Computed values

We ran LAK ΔSCF on r²SCAN geometries on a random atom in a-InGaZnO (In:Ga:Zn = 3:1:1) (without defects) (remark: not checked against measurements; a learned potential made the glass) and found that its average In 3d chemical shift from the mean indium binding energy in the defect-free film (16 sites) is 0.02 eV, its In 3d BE shift vs. the defect-free film's In mean (lowest of 16 sites) is -0.38 eV, its In 3d chemical shift with respect to the average In 3d binding energy in the defect-free film, highest of 16 sites is 0.45 eV, its 1-standard-deviation spread of the In 3d XPS chemical shift over 16 sites is 0.26 eV, its avg. ΔBE(In 3d) (9 sites bonded to 5 O, vs. mean In BE of the defect-free film) is 0.14 eV and its avg. ΔBE(In 3d) (7 sites bonded to 6 O, vs. mean In BE of the defect-free film) is -0.12 eV.
When an In atom (with a share of the trapped electrons; neighbours O at 2.13 and 2.17 Å; nearest metal Ga at 2.98 Å; 1.79 Å from the defect) at an O vacancy (charge 0; the missing O was bonded to 2 In and 2 Ga; nearest metals In at 1.8 Å, Ga at 2.1 Å, Ga at 2.1 Å, In at 2.6 Å and Ga at 3.3 Å) in amorphous ternary oxide containing indium and gallium in a mole ratio of 1 to 2 is calculated with r²SCAN ΔSCF (remark: not checked against measurements; a learned potential made the glass), the In 3d binding energy relative to the average for indium in the defect-free film is -0.32 eV.
We ran r²SCAN ΔSCF on HSE06 geometries on an added In atom (bonded to 4 O at 2.00 to 2.20 Å; 1.4 Å into the amorphous Al2O3 from the interface) at In on Al's site (charge 0; 1.4 Å into the amorphous Al2O3 from the interface) in a stack of amorphous InGaZnO₄ with an amorphous Al₂O₃ overlayer (remark: atoms' shifts narrowly missed their lab check; one small model of the interface; includes a wider rearrangement of the stack; atoms move off their sites; the band offset between the layers probably has the wrong sign) and found that its indium 3d binding energy minus its average over the interior of the amorphous InGaZnO₄ lacking the defect is 0.57 eV.
When a nearest-neighbor Be_In–Se_P pair in zincblende InP (charge 0, atom: In with 3 P at 2.54 to 2.55 Å and 1 Se at 2.71 Å, 2.7 Å from the defect) is calculated with r²SCAN ΔSCF (remark: such values missed their lab check, which had only other elements; one k-point can split like atoms by about 0.3 eV), the In 3d core-electron binding energy shift (ΔCEBE) relative to the pristine lattice is 0.28 eV, the initial-state component of the indium 3d XPS chemical shift, referenced to the defect-free host is 0.25 eV and the screening contribution to the In 3d binding-energy shift with respect to the pristine crystal is 0.03 eV.
We ran r²SCAN ΔSCF on an In atom (with a share of the trapped electrons; neighbours O at 2.16, 2.16, 2.21, 2.23 and 2.26 Å; nearest metal Ga at 2.93 Å; 3.87 Å from the defect) at interstitial H (charge -1; as a hydroxyl; nearest metals In at 2.4 Å, Ga at 2.5 Å, In at 2.5 Å, In at 2.6 Å and Zn at 2.7 Å) in a-InGaZnO (In:Ga:Zn = 4:1:1) (remark: not checked against measurements; a learned potential made the glass; it may ionize in a larger cell; metals trap two of the electrons, and in HSE06 such forms are almost never as stable as charge +1; includes a lasting rearrangement of the glass; without the cell's charged background, about 0.2 eV higher per unit of positive charge) and found that its In 3d binding energy relative to the average for indium in the defect-free film is -0.60 eV.
We ran r²SCAN ΔSCF on an In atom (with a share of the trapped electrons; neighbours O at 2.07, 2.21, 2.34 and 2.47 Å; nearest metal In at 2.72 Å; 2.84 Å from the defect) at interstitial H (charge -1; as a hydroxyl; nearest metals Ga at 2.3 Å, Zn at 2.6 Å, Ga at 2.6 Å, In at 2.8 Å and In at 2.8 Å) in amorphous In-Ga-Zn oxide (In:Ga:Zn = 2:1:3) (remark: not checked against measurements; a learned potential made the glass; metals trap two of the electrons, and in HSE06 such forms are almost never as stable as charge +1; includes a lasting rearrangement of the glass; without the cell's charged background, about 0.2 eV higher per unit of positive charge) and found that its In 3d binding energy relative to the average for indium in the defect-free film is -0.18 eV.
When an In atom (with a share of the trapped electrons; neighbours O at 2.21, 2.25, 2.26 and 2.28 Å; nearest metal In at 2.83 Å; 1.59 Å from the defect) at an O vacancy with one H 3.5 Å away (charge -1; as H on metal; the missing O was bonded to 3 In and 1 Ga; the metals nearest to the vacant site are In at 1.6 Å, In at 1.8 Å, In at 2.2 Å, Zn at 3.5 Å and Ga at 3.6 Å) in InGaZnO₄ (amorphous) is calculated with LAK ΔSCF on r²SCAN geometries (remark: not checked against measurements; a learned potential made the glass; metals trap two of the electrons, and in HSE06 such forms are almost never as stable as charge +1; without the cell's charged background, about 0.2 eV higher per unit of positive charge), the In 3d binding energy relative to the average for indium in the defect-free film is -0.03 eV.
We ran r²SCAN ΔSCF on an In atom (neighbours O at 2.10, 2.12, 2.13, 2.15, 2.18 and 2.47 Å; nearest metal Ga at 3.04 Å) in amorphous In-Ga-Zn oxide (In:Ga:Zn = 1:4:1) (defect-free, quenched sample 8) (remark: not checked against measurements; a learned potential made the glass) and found that its In 3d binding energy relative to the average for indium in the defect-free film is -0.23 eV.
We ran HSE06 ΔSCF on r²SCAN geometries on an In atom (with a share of the trapped electrons; neighbours O at 2.12, 2.15, 2.18 and 2.29 Å; nearest metal Ga at 2.66 Å; 1.68 Å from the defect) at an O vacancy with one H 3.4 Å away (charge -1; as H on metal; the missing O was bonded to 3 In and 1 Zn; the metals nearest to the vacant site are Ga at 1.6 Å, In at 1.7 Å, In at 2.4 Å, Zn at 3.0 Å and In at 3.6 Å) in a-InGaZnO (In:Ga:Zn = 2:1:1) (remark: not checked against measurements; a learned potential made the glass; metals trap two of the electrons, and in HSE06 such forms are almost never as stable as charge +1; without the cell's charged background, about 0.2 eV higher per unit of positive charge) and found that its In 3d binding energy relative to the average for indium in the defect-free film is -0.56 eV.
We ran HSE06 ΔSCF on r²SCAN geometries on an In atom (with a share of the trapped electrons; neighbours O at 2.15, 2.17 and 2.31 Å; nearest metal In at 2.99 Å; 1.66 Å from the defect) at an O vacancy with one H 2.5 Å away (charge -1; as H on metal; the missing O was bonded to 3 In; the metals nearest to the vacant site are In at 1.7 Å, In at 2.0 Å, In at 2.5 Å, In at 3.3 Å and In at 4.0 Å) in amorphous In2O3 (remark: not checked against measurements; a learned potential made the glass; it may ionize in a larger cell; metals trap two of the electrons, and in HSE06 such forms are almost never as stable as charge +1; without the cell's charged background, about 0.2 eV higher per unit of positive charge) and found that its In 3d binding energy relative to the average for indium in the defect-free film is -0.36 eV.
When an In atom (bonded to 3 O at 2.04 to 2.13 Å and 1 N at 2.31 Å; bonded to the added N; 5.9 Å into the amorphous InGa3Zn2O8 from the other interface) at an O vacancy with added N (charge +1; 6.7 Å into the amorphous InGa3Zn2O8 from the interface) in a stack of amorphous InGa₃Zn₂O₈ with an amorphous HfO₂ overlayer is calculated with r²SCAN ΔSCF on HSE06 geometries (remark: atoms' shifts narrowly missed their lab check; one small model of the interface; includes a wider rearrangement of the stack), the In 3d core-level shift relative to the same atom in the defect-free structure is 0.07 eV.
We ran r²SCAN ΔSCF on an In atom (neighbours O at 2.18, 2.23, 2.24, 2.25 and 2.30 Å; H at 1.77 Å; nearest metal Zn at 2.96 Å; 1.77 Å from the defect) at interstitial H (charge -1; as H on metal; nearest metals In at 1.8 Å, In at 1.9 Å, In at 2.8 Å, Ga at 3.1 Å and In at 3.5 Å) in amorphous In-Ga-Zn oxide (In:Ga:Zn = 5:1:6) (remark: not checked against measurements; a learned potential made the glass; usually not the lowest form at this charge; includes a lasting rearrangement of the glass; without the cell's charged background, about 0.2 eV higher per unit of positive charge) and found that its In 3d binding energy relative to the average for indium in the defect-free film is -0.28 eV.
We ran r²SCAN ΔSCF on an In atom (with a share of the trapped electrons; neighbours O at 2.19, 2.21, 2.24 and 2.36 Å; H at 2.32 Å; nearest metal In at 2.88 Å; 2.06 Å from the defect) at an O vacancy holding one H (charge -1; as H on metal; the missing O was bonded to 2 In and 1 Zn; nearest metals Zn at 1.9 Å, In at 2.1 Å, In at 2.2 Å, Zn at 2.6 Å and Zn at 2.9 Å) in amorphous ternary oxide containing indium and zinc in a mole ratio of 1 to 3 (remark: not checked against measurements; a learned potential made the glass; it may ionize in a larger cell; metals trap two of the electrons, and in HSE06 such forms are almost never as stable as charge +1; without the cell's charged background, about 0.2 eV higher per unit of positive charge) and found that its In 3d binding energy relative to the average for indium in the defect-free film is -0.27 eV.
When an In atom (neighbours O at 2.10, 2.13, 2.13, 2.18, 2.27 and 2.31 Å; nearest metal Zn at 3.13 Å) in a-InGaZnO (In:Ga:Zn = 5:1:3) (quenched sample no. 5, free of defects) is calculated with HSE06 ΔSCF on r²SCAN geometries (remark: not checked against measurements; a learned potential made the glass), the In 3d binding energy relative to the average for indium in the defect-free film is -0.39 eV.
We ran r²SCAN ΔSCF on a nearest-neighbor In_Ga–Gaᵢ pair in β-Ga₂O₃ (charge +3, on the Ga site with 4 O at 1.84 to 1.87 Å and the Ga site with 6 O at 1.94 to 2.07 Å, atom: In with 6 O at 2.08 to 2.22 Å, part of the defect) (remark: such values missed their lab check, which had only other elements) and found that its In 3d core-level binding energy shift relative to substitutional In on the Ga site in charge state 0 is 1.18 eV, its initial-state contribution to the In 3d core-level shift relative to substitutional In on the Ga site in charge state 0 is 1.19 eV and its final-state relaxation contribution to the In 3d BE shift (reference: In on the Ga sublattice at charge 0) is -0.01 eV.
When an In atom (with a share of the trapped electrons; neighbours O at 2.16, 2.17, 2.21, 2.22 and 2.28 Å; nearest metal In at 2.92 Å; 4.47 Å from the defect) at interstitial H (charge -1; as a hydroxyl; nearest metals Ga at 2.3 Å, Ga at 2.5 Å, In at 2.6 Å, In at 3.1 Å and In at 3.2 Å) in a-InGaZnO (In:Ga:Zn = 3:2:1) is calculated with HSE06 ΔSCF on r²SCAN geometries (remark: not checked against measurements; a learned potential made the glass; metals trap two of the electrons, and in HSE06 such forms are almost never as stable as charge +1; includes a lasting rearrangement of the glass; without the cell's charged background, about 0.2 eV higher per unit of positive charge), the In 3d binding energy relative to the average for indium in the defect-free film is -0.40 eV.
When In on Hf's site next to S on O's site in monoclinic HfO2 (P21/c) (charge +1, on the O site with 3 Hf at 2.04 to 2.14 Å, atom: In with 6 O at 2.05 to 2.47 Å and 1 S at 2.42 Å, part of the defect) is calculated with HSE06 ΔSCF on r²SCAN geometries (remark: such values missed their lab check, which had only other elements), the In 3d core-level binding energy shift relative to substitutional In on the Hf site in charge state -1 is 0.82 eV.
We ran HSE06 ΔSCF on r²SCAN geometries on an In atom (with a share of the trapped electrons; neighbours O at 2.15, 2.24, 2.25 and 2.37 Å; nearest metal Ga at 2.76 Å; 2.87 Å from the defect) at interstitial H (charge -1; as a hydroxyl; nearest metals Zn at 2.4 Å, In at 2.6 Å, In at 2.7 Å, Ga at 2.9 Å and Zn at 2.9 Å) in a-InGaZnO (In:Ga:Zn = 1:1:2) (remark: not checked against measurements; a learned potential made the glass; it may ionize in a larger cell; metals trap two of the electrons, and in HSE06 such forms are almost never as stable as charge +1; includes a lasting rearrangement of the glass; without the cell's charged background, about 0.2 eV higher per unit of positive charge) and found that its In 3d binding energy relative to the average for indium in the defect-free film is -0.53 eV.
When an In atom (bonded to 4 O at 2.04 to 2.20 Å and 2 F at 2.30 to 2.37 Å; bonded to the added F; 4.4 Å into the amorphous In2O3 from the interface) at an O vacancy with added 2 F (charge 0; 5.5 Å into the amorphous In2O3 from the interface) in a stack of amorphous HfO2 on amorphous In2O3 is calculated with PBEsol ΔSCF on HSE06 geometries (remark: atoms' shifts narrowly missed their lab check; one small model of the interface; includes a wider rearrangement of the stack), the In 3d core-level shift relative to the same atom in the defect-free structure is 0.25 eV, the initial-state In 3d binding energy shift relative to the same atom in the defect-free structure is 0.17 eV and the In 3d ΔBE, final-state part (with defect minus without, same atom) is 0.08 eV.
When a metal with a share of the trapped electrons at an O vacancy holding one H (charge -1; with two electrons trapped on metals) in amorphous ternary oxide containing indium and zinc in a mole ratio of 1 to 5 is calculated with r²SCAN ΔSCF (remark: not checked against measurements; a learned potential made the glass; without the cell's charged background, about 0.2 eV higher per unit of positive charge; most sites may ionize in a larger cell; some sites include a lasting rearrangement of the glass; most sites are probably less stable than at charge +1), the In 3d BE shift vs. the defect-free film's In mean (average of 10 In sites) is -0.52 eV, the lowest In 3d chemical shift from the mean indium binding energy in the defect-free film (10 sites where the atom is indium) is -0.77 eV, the highest In 3d core-level shift among 10 In sites, relative to the mean In 3d binding energy of the defect-free film is -0.29 eV, the Zn 2p BE shift vs. the defect-free film's Zn mean (average of 22 Zn sites) is 0.15 eV, the lowest Zn 2p chemical shift from the mean zinc binding energy in the defect-free film (22 sites where the atom is zinc) is -0.42 eV and the highest Zn 2p core-level shift among 22 Zn sites, relative to the mean Zn 2p binding energy of the defect-free film is 0.74 eV.
We ran LAK ΔSCF on r²SCAN geometries on an In atom (with a share of the trapped electrons; neighbours O at 2.12, 2.19, 2.23 and 2.45 Å; nearest metal In at 2.75 Å; 2.91 Å from the defect) at interstitial H (charge -1; as a hydroxyl; nearest metals Ga at 2.5 Å, In at 2.7 Å, Ga at 2.9 Å, In at 2.9 Å and Ga at 3.1 Å) in amorphous In-Ga-Zn oxide (In:Ga:Zn = 2:3:1) (remark: not checked against measurements; a learned potential made the glass; metals trap two of the electrons, and in HSE06 such forms are almost never as stable as charge +1; without the cell's charged background, about 0.2 eV higher per unit of positive charge) and found that its In 3d binding energy relative to the average for indium in the defect-free film is -0.66 eV.
When an In atom (with a share of the trapped electrons; neighbours O at 2.11, 2.11, 2.14 and 2.18 Å; nearest metal Zn at 2.91 Å; 4.38 Å from the defect) at interstitial H (charge -1; as a hydroxyl; nearest metals Zn at 2.5 Å, Zn at 2.7 Å, In at 2.8 Å, In at 2.8 Å and In at 2.9 Å) in amorphous ternary oxide containing indium and zinc in a mole ratio of 5 to 1 is calculated with LAK ΔSCF on r²SCAN geometries (remark: not checked against measurements; a learned potential made the glass; it may ionize in a larger cell; metals trap two of the electrons, and in HSE06 such forms are almost never as stable as charge +1; without the cell's charged background, about 0.2 eV higher per unit of positive charge), the In 3d binding energy relative to the average for indium in the defect-free film is -0.87 eV.
We ran HSE06 ΔSCF on r²SCAN geometries on an In atom (neighbours O at 2.08, 2.10, 2.18 and 2.20 Å; H at 1.76 Å; nearest metal Ga at 2.98 Å; 1.76 Å from the defect) at interstitial H (charge -1; as H on metal; nearest metals In at 1.8 Å, Ga at 2.5 Å, Ga at 2.7 Å, Ga at 2.9 Å and Ga at 3.0 Å) in amorphous ternary oxide containing indium and gallium in a mole ratio of 1 to 5 (remark: not checked against measurements; a learned potential made the glass; usually not the lowest form at this charge; without the cell's charged background, about 0.2 eV higher per unit of positive charge) and found that its In 3d binding energy relative to the average for indium in the defect-free film is -0.62 eV.
When an In atom (with a share of the trapped electrons; neighbours O at 2.10, 2.16, 2.17, 2.23 and 2.36 Å; nearest metal In at 3.21 Å; 2.29 Å from the defect) at an O vacancy (charge 0; the missing O was bonded to 4 In; nearest metals In at 1.7 Å, In at 2.3 Å, In at 2.6 Å, In at 2.7 Å and Ga at 2.9 Å) in amorphous ternary oxide containing indium and gallium in a mole ratio of 3 to 1 is calculated with r²SCAN ΔSCF (remark: not checked against measurements; a learned potential made the glass; it may ionize in a larger cell), the In 3d binding energy relative to the average for indium in the defect-free film is -0.27 eV.